DFT results

SrCr2As2 (I4/mmm), neutral Cr-on-As antisite (Cr_As), 25-atom cell
functional: DFT (r2SCAN)
remark: not the ground state; doubtful
N(E) within ~0.4 eV of E_F: 0.574 states/eV per atom
spin polarization around the Fermi energy: -9.39 %
net spin magnetic moment per cell: 23.87 μB
maximum local spin moment: 3.113 μB

InGaAl3P5 (R3m), (11-20)-oriented surface, 3.9 Å film
functional: DFT (LDA)
E_vac − E_CBM: 3.74 eV

Zn2CrAl3O8 (R-3m), neutral Al vacancy (V_Al), 28-atom cell
functional: hybrid DFT (HSE06)
calculated HOMO-LUMO gap: 0.000 eV
net spin magnetic moment per cell: 3 μB
maximum local spin moment: 2.094 μB

MgScGa (Pnma), (001) surface, 12.5 Å film
functional: DFT (r2SCAN)
γ_surf: 1.38 J/m²

TaNbAl2 (P4/mmm), neutral Nb vacancy, 32-atom cell
functional: DFT (r2SCAN)
average outward relaxation of the first-neighbor shell around the defect: -0.034 Å
maximum host-atom displacement: 0.046 Å

SrLa2O4 (Cmcm), S on the O site (S_O) (next to 2 La and 2 Sr), 1 in 16
functional: hybrid DFT (HSE06)
calculated maximum gap around the Fermi energy: 3.741 eV
calculated HOMO-LUMO gap: 3.741 eV

Y7PbN8 (P4/mmm), far pair
functional: DFT (LDA)
remark: doubtful: it includes the strain energy of another functional's geometry
energy change ΔE on forming the pair from isolated defects: -0.280 eV

NiAu (P4/nmm), (100)-oriented surface, 11.3 Å film
functional: DFT (r2SCAN)
vacuum work function: 4.76 eV

M'-GdTaO4, (010)-oriented surface, 16.4 Å film
functional: DFT (r2SCAN)
maximum local spin moment: 6.751 μB

CuInGa3 (P21/m), (100)-oriented surface, 11.9 Å film
functional: DFT (PBEsol)
vacuum work function: 4.38 eV

Ag5ZnSb (P4/mmm), Li on the Zn site (Li_Zn), 1 in 4
functional: hybrid DFT (HSE06)
energy of substitution: -0.33 eV

CaPd3Si2 (Imm2)
functional: DFT (PBEsol)
N(E) within ~0.4 eV of E_F: 0.368 states/eV per atom

CuSeO4 (C2/c)
functional: DFT (r2SCAN)
cell length a: 7.897 Å
lattice parameter b: 5.689 Å
c: 7.678 Å

Nb3WMo8 (Immm), (001)-oriented surface, 4.7 Å film
functional: DFT (PBEsol)
γ_surf: 3.84 J/m²

CsAuS (Cmcm), As on the S site (As_S), 1 in 8
functional: TASK
net spin magnetic moment per cell: 0.998 μB
maximum local spin moment: 0.354 μB

Ag3Hg (Pm-3m)
functional: DFT (PBEsol)
N(E) within ~0.4 eV of E_F: 0.270 states/eV per atom